{"compound": "rhombohedral intermetallic LaY2ScIn4", "space_group": "R-3m", "method": "r²SCAN", "bulk modulus B [GPa]": 60}
{"compound": "Au8InSb4", "space_group": "P-1", "method": "r²SCAN", "shortest Au–Sb bond length [angstrom]": 2.70, "shortest Au–In bond length [angstrom]": 2.79}
{"compound": "monoclinic CsK2InBr4 (cesium potassium indium bromide)", "space_group": "P2/m", "method": "r²SCAN+rVV10 shifted to the HSE06 gap", "refractive index n for 589 nm light polarised nearly normal to the b–c plane": 1.84, "b-axis refractive index at 589 nm": 1.84, "refractive index at 589 nm at 7° to the c axis": 1.85}
{"compound": "monoclinic Y8Bi3Sb3 (yttrium bismuth antimonide)", "space_group": "C2", "method": "r²SCAN+rVV10", "density of states at the Fermi energy including spin-orbit interaction [per eV per atom]": 0.47}
{"compound": "tetragonal AmAtF", "space_group": "P4/nmm", "method": "r²SCAN+rVV10 shifted to the HSE06 gap", "n(E ⊥ c) at 589 nm": 2.43, "n_c(589 nm)": 2.30}
{"compound": "Ag2MnF6", "space_group": "C2/m", "method": "r²SCAN+U", "net magnetization [Bohr magnetons per atom]": 0.33}
{"compound": "wurtzite CdO", "method": "r²SCAN", "ratio of bulk modulus to shear modulus": 6.53, "speed of sound (longitudinal) [km/s]": 4.28, "shear sound velocity [km/s]": 1.53, "v_m [km/s]": 1.73, "Debye temperature (Θ_D) [K]": 204, "minimum lattice thermal conductivity [W/mK]": 0.64, "observed": "CdO (NaCl type, Fm-3m): Debye temperature = 255 K (298 K, diffraction, X-ray Debye-Waller factors)"}
{"compound": "BaSnS2", "space_group": "Pnma", "method": "r²SCAN+rVV10", "average Bader volume of Ba [Å^3]": 26.6, "average Bader volume of Sn [Å^3]": 30.2, "average Bader volume of S [Å^3]": 31.3}